Computed values

tetragonal Cs2SrCdBi2 (P-4m2) | HSE06 | elastic modulus C13 9.31 GPa | elastic modulus C33 21.85 GPa | elastic modulus C44 5.79 GPa | νH 0.269 | isotropic aggregate VP 2.207 km s⁻¹ | aggregate shear-wave velocity VS 1.241 km s⁻¹
orthorhombic Nb3Mo2 (Fmmm) | HSE06 | density of electronic states g(E) within roughly 0.4 eV on either side of the Fermi level 0.707 states/eV per atom
PdSeO4 (C2/c) | PBEsol (remark: doubtful) | lattice thermal conductivity (κxx + κyy + κzz)/3 at 300 K 5.476 W m-1 K-1 | average lattice thermal conductivity of the isotopically pure crystal at 300 K 5.509 W m-1 K-1
cubic Ba3GeN (Pm-3m) | r2SCAN | mean atomic volume 32.4 Å³/atom
Mg2Zn2SeTe3 (P-4m2) | OFR2 | mean atomic volume 28.7 Å³/atom
In5P4Sb (Imm2) | PET-MAD-S 1.6 (machine-learned potential) | lowest zone-centre optic mode frequency (negative when imaginary) 44.52 1/cm | lattice thermal conductivity (κxx + κyy + κzz)/3 at 300 K 15.89 W m-1 K-1 | average lattice thermal conductivity of the isotopically pure crystal at 300 K 15.97 W m-1 K-1
BaSb2O4 (R-3m) | rVV10 | formation energy per atom -1.82 eV/atom
Au3B2 (R-3c) | HSE06 | density of electronic states g(E) within roughly 0.2 eV on either side of the Fermi level 0.220 states/eV per atom
TiCu2Al3 (P4/mmm) | vdW-DF-cx | formation energy per atom -0.28 eV/atom
Pb6SSeTe4 (P3m1) | LDA | me* 0.11 m_e
rhombohedral CdAs2PbO6 (R3) | PBEsol | elastic modulus C33 39.79 GPa | elastic modulus C44 8.16 GPa | νH 0.315 | isotropic aggregate VP 2.997 km s⁻¹ | aggregate shear-wave velocity VS 1.559 km s⁻¹ | Debye temperature from elastic constants 204.4 K
tetragonal Sc2ZrAg3 (P4/mmm) | MACE-MPA-0 (machine-learned potential) (remark: without LO-TO splitting) | maximum zone-center phonon frequency (no LO-TO splitting) 167 1/cm
cubic Ti7InN2 (Fm-3m) | SevenNet-0 (machine-learned potential) | Voigt–Reuss–Hill shear modulus 51.81 GPa | isotropic Young's modulus in the Voigt–Reuss–Hill (VRH) scheme 138.5 GPa | elastic modulus C11 211.8 GPa | elastic modulus C12 106.2 GPa | elastic modulus C44 51.16 GPa | νH 0.337
cubic SrTiO3 | RS-DDH | computed bandgap energy 3.47 eV; vs measured: band gap = 3.2 eV (bulk)
Hg2Ag3 (C2/m) | MACE-MPA-0 (machine-learned potential) | Voigt–Reuss–Hill shear modulus 14.54 GPa | isotropic Young's modulus in the Voigt–Reuss–Hill (VRH) scheme 40.65 GPa | νH 0.398 | isotropic aggregate VP 2.655 km s⁻¹ | aggregate shear-wave velocity VS 1.092 km s⁻¹ | Debye temperature from elastic constants 136.2 K
rhombohedral Y2SeH4 (R-3m) | r²SCAN+D3(BJ) | me* 0.54 m_e